We ran ωB97M-V//ωB97X-D3(BJ) on the gas-phase dissociative ionization e⁻ + RhMeCl → RhMe⁺ + Cl + 2 e⁻ (remark: not checked against measurements) and found that its thermochemical onset at 0 K is 11.02 eV.

We ran ωB97M-V//ωB97X-D3(BJ) on the gas-phase ion-pair formation e⁻ + Ta(NtBu)Cl3 → TaCl3⁻ + NtBu⁺ (rearranged) + e⁻ (remark: not checked against measurements; the double hybrid and the other functionals disagree; a ground state's spin is unsure) and found that its thermochemical onset at 0 K is 10.78 eV.

We ran r²SCAN on a free-standing 0.48 nm diameter [111] nanowire of TiN in Fm-3m (14 atoms per repeat, as Ti7N7) (remark: magnetic here, unlike the bulk, perhaps spuriously; another spin state competes) and found that its max. site magnetic moment is 0.23 Bohr magnetons, its minimum local magnetic moment (negative if antiparallel to the largest) is -0.12 Bohr magnetons and its summed site magnetic moments Σm_i per 14-atom cell is 0.33 Bohr magnetons.

When W at an interstitial site in silicon (charge +1, spin 1/2, about C3v symmetry, nucleus: W with 10 Si at 2.43 to 2.79 Å, part of the defect and with the most spin) is calculated with HSE06 (remark: sensitive to the k-mesh), the Voronoi atomic spin population ρ is 0.398 electrons, the s-orbital spin population in the atom's PAW sphere is 0.025 electrons, the N_p↑ − N_p↓ in the atom's PAW sphere is 0.001 electrons and the integrated d spin density inside the atomic PAW sphere is 0.325 electrons.

When a Ga atom (bonded to 4 O; 3.91 Å from the defect) at interstitial H (charge -1; as a hydroxyl; nearest metals Zn at 2.4 Å, Zn at 2.6 Å, Zn at 2.6 Å, Ga at 2.7 Å and In at 2.7 Å) in amorphous multicomponent oxide with In, Ga and Zn cations in a mole ratio of 1:1:4 is calculated with LAK on r2SCAN geometries (remark: such values missed their lab check; a learned potential made the glass; the structure isn't a minimum in HSE06; it may ionize in a larger cell; metals trap two of the electrons, and in HSE06 such forms are almost never as stable as charge +1; the sign means little, as η is near 1), the C_Q(⁷¹Ga) is 10.1 MHz.

We ran PBEsol on the Σ5 (430)/(100)[001] asymmetric tilt grain boundary in fluorite NiSi2 (remark: not checked against measurements) and found that its work of separation (W_sep) is 2.15 J m⁻².

We ran RPBE on rescaled r2SCAN geometries on a suspended (0001)-oriented film, 1.71 nm in thickness, of ruthenium in P63/mmc, hexagonal (8 atomic layers thick, top surface covered by an ordered hydrogen overlayer at 7.9 atoms nm⁻², T = 300 K, current ∥ [1-100]) (remark: not checked against measurements) and found that its width-normalised Sharvin conductance G_Sh/W is 31.3 G₀/nm, its area-normalized ballistic conductance is 1.41 ×10¹⁵ S/m², its ballistic G/A as a fraction of the bulk value is 1.02, its bulk-normalized conductivity (CRTA, same τ as bulk) is 0.808 and its ballistic conductance ratio G/G_clean (same crystallographic direction) is 0.954.

When a surface Hf atom (bonded to 6 O, and to Cl of the adsorbate; 0.9 Å below the adsorbate-free surface's top heavy atom; one of 2 alike) beside intact adsorbed SiCl4 on clean (-111) face of HfO2 in the monoclinic phase (0.76 nm⁻² coverage) is calculated with HSE06 ΔSCF on r2SCAN+rVV10 geometries (remark: its lab check passed, but had no case like this; at best metastable, as a reacted form is lower; less sure for a transition metal in a compound), the binding energy offset of the hafnium 4f7/2 photoemission peak from the substrate's own peak is 0.17 eV.